monoclinic In<sub>2</sub>ScAlN<sub>4</sub> in No. 12 | DFT (PBEsol) | lowest q = 0 optical phonon frequency ν<sub>opt</sub> (minus sign if imaginary): 129.0 cm-1 | average ε<sub>∞</sub>: 8.517 | average κ<sub>L</sub> at 300 K: 7.163 W m⁻¹ K⁻¹ | lattice thermal conductivity (κ<sub>xx</sub> + κ<sub>yy</sub> + κ<sub>zz</sub>)/3 at 300 K with one isotope per element: 7.167 W m⁻¹ K⁻¹ | n<sub>avg</sub> (long-wavelength limit, mean over directions): 2.918
monoclinic CoC<sub>2</sub>N<sub>2</sub>S<sub>2</sub> in No. 12 | PBEsol+SOC | magnetic moment: 0.1 μB/atom
monoclinic SnKFI<sub>2</sub> in No. 11 | HSE06+D3(BJ) | formation energy per atom: -1.8 eV atom⁻¹
Sc4In2CN in P-3m1 | DFT (PBEsol) | elastic constant C<sub>33</sub>: 196.6 GPa | elastic constant C<sub>44</sub>: 55.76 GPa | VRH Poisson's ratio: 0.231 | longitudinal sound speed in the polycrystalline material: 5.976 km s⁻¹ | isotropic aggregate V<sub>S</sub>: 3.534 km s⁻¹ | Debye temperature from elastic wave velocities: 450.2 K
monoclinic Ag<sub>3</sub>AsS<sub>2</sub>Te<sub>2</sub> in No. 5 | DFT (PBEsol) | lowest q = 0 optical phonon frequency ν<sub>opt</sub> (minus sign if imaginary): 18.65 cm-1
orthorhombic GaLuCsF<sub>7</sub> in No. 38 | SOGGA | CBM effective mass: 0.60 m₀
CdP2 in I4122 | r2SCAN meta-GGA | G<sub>H</sub>: 28.72 GPa | Young's modulus E in the Hill approximation: 73.01 GPa | elastic constant C<sub>11</sub>: 64.76 GPa | elastic constant C<sub>12</sub>: 45.85 GPa | elastic constant C<sub>13</sub>: 37.71 GPa | elastic constant C<sub>33</sub>: 116.0 GPa
orthorhombic W<sub>2</sub>Ta in No. 63 | r2SCAN meta-GGA | electronic density of states near the Fermi level (within about 0.2 eV): 0.410 states/eV per atom